DFT results

TiNb2MoN4 in R3m
functional: r²SCAN
magnetic moment: 0.0 μB/atom